Simulation summary

r2SCAN run on Ag2Ga2TeSe3 in Fmm2 finished: mean Se–neighbor distance (4 nearest neighbors) = 2.545 Å
r²SCAN+SOC run on Ru4Rh in P-3m1, Pt substituting for Ru (site 1 of 4), 12.5% Pt finished: DOS near EF (about ±0.4 eV) = 0.998 states/eV per atom
mBEEF run on Ru2Al3 in I4/mmm finished: DOS near EF (about ±0.4 eV) = 0.279 states/eV per atom
LDA run on U2PN2 in P-3m1, (11-20) slab, 5.6 Å thick finished: DOS near EF (about ±0.2 eV) = 1.983 states/eV per atom, spin polarisation near the Fermi level = 73.43 %, maximum spin magnetic moment on a single atom = 0.992 Bohr magnetons
optB88-vdW run on Au3Ag2In3 in C2/m finished: DOS near EF (about ±0.4 eV) = 0.307 states/eV per atom
r²SCAN+rVV10 run on MgTi3O6 in R-3, (11-20) slab, 7.7 Å thick finished: surface energy γ = 1.64 J/m2
r2SCAN run on K2NaNbO4 in I-4, (100) slab, 5.7 Å thick finished: VBM depth below vacuum = 4.94 eV
HSE06 run on Ga2Al2P3As in Pm, neutral vacancy on the phosphorus sublattice (V_{P}) (site 3 of 3), 32-atom supercell finished: calculated electronic gap between occupied and empty levels = 0.000 eV
r²SCAN-L run on Al (aluminium) in I4/mmm, vanadium substitutional, 1 out of 36 finished: DOS near EF (about ±0.4 eV) = 0.426 states/eV per atom
PBEsol run on V12SnGe3 in Pmmm finished: DOS near EF (about ±0.4 eV) = 1.231 states/eV per atom
r2SCAN run on V2Ir9Cu in P4/mmm, neutral Ir vacancy (site 3 of 4), 48-atom cell, from the pure elements finished: formation enthalpy = 2.68 eV
PET-OMat-S (machine-learned potential) run on CoNi5 in P4/mmm finished: E_form = 0.00 eV per atom
HSE06 run on GaAl6As7 in R3, neutral Al vacancy (site 2 of 2), 56-atom cell finished: calculated largest Eg near the Fermi energy = 1.093 eV, calculated electronic gap between occupied and empty levels = 0.622 eV, net spin magnetization integrated over the cell = 3 Bohr magnetons, maximum spin magnetic moment on a single atom = 0.346 Bohr magnetons
r2SCAN run on Rb2LaOsO6 in Fm-3m finished: unit-cell parameter a = 8.568 Å, crystallographic density Dx = 6.295 g/cm3, average nearest-neighbor distance = 2.166 Å, min. internuclear distance = 1.882 Å
r2SCAN run on WRu12 in Im-3 finished: unit-cell parameter a = 7.174 Å
optB88-vdW run on CuCr5Se8 in I-4m2, neutral vacancy on the selenium sublattice (V_{Se}) (next to 3 Cr and 1 Cu), 28-atom supercell, referenced to the pure elements (remark: doubtful: it includes the strain energy of another functional's geometry) finished: formation enthalpy = 2.73 eV
HSE06 run on AgCr4MnSe8 in I-4m2 finished: maximum spin magnetic moment on a single atom = 4.405 Bohr magnetons
PBEsol+DMFT run on CrSn4Se8 in R-3m, neutral Se vacancy (3-fold site), 26-atom cell finished: largest screened d-shell local moment in the paramagnetic phase = 3.043 Bohr magnetons, max. d-shell μ_inst = 3.330 Bohr magnetons
HSE06 run on Lu3ScC3 in Cc finished: incompressibility = 102 GPa
LDA run on Ca3MgO4 in Pmmm, lithium on the magnesium site (Li_{Mg}), 1 out of 4 (remark: doubtful: it includes the strain energy of another functional's geometry) finished: substitutional energy = 3.31 eV
PBEsol run on MnPdCo6 in P-6m2 finished: average volume per atom = 11.2 Å^3/atom
r2SCAN run on Sc3InN2 in P6_3/mmc finished: DOS near EF (about ±0.4 eV) = 0.313 states/eV per atom
r²SCAN+rVV10 run on Cd5S4Se in I-4, (100) slab, 18.6 Å thick finished: calculated minimum vertical band gap = 1.109 eV
mBEEF run on Li3BaNb4O12 in Im-3, gold on the lithium site (Au_{Li}), 1 out of 6 finished: DOS near EF (about ±0.4 eV) = 0.147 states/eV per atom
r2SCAN run on Ti4In3 in P63/m finished: E_form = -0.15 eV per atom
r2SCAN run on CoS2Cl2 in C2/m, (001) surface, 20.9 Å film (remark: doubtful: a missing or small moment may come from starting with too little spin, or none) finished: electron work function = 6.03 eV
PBEsol run on diamond-cubic Ge in Fd-3m, Mo substituting for Ge, 1 in 54 finished: DOS near EF (about ±0.4 eV) = 0.108 states/eV per atom, spin polarisation near the Fermi level = -17.04 %, net spin magnetization integrated over the cell = 1.971 Bohr magnetons, maximum spin magnetic moment on a single atom = 1.285 Bohr magnetons
r²SCAN+rVV10 run on Ge2Bi2Se5 in Cm, (010) slab, 5.7 Å thick finished: VBM depth below vacuum = 4.87 eV
rVV10 run on Pt4S2Se3Te3 in P1 finished: DOS near EF (about ±0.4 eV) = 0.352 states/eV per atom
HSE06+D3(BJ) run on NbW3S6Te2 in P3m1, chlorine on the sulfur site (Cl_{S}) (site 2 of 6), 1 out of 18 finished: DOS near EF (about ±0.4 eV) = 0.129 states/eV per atom
TASK run on InGa3P2As2 in R3m, neutral arsenic interstitial (As_{i}), 48-atom supercell finished: calculated electronic gap between occupied and empty levels = 0.000 eV
PBEsol run on CuTa2O6 (copper(II) tantalate) in Imm2, (100) slab, 11.3 Å thick finished: magnetization M = 0.11 μB/atom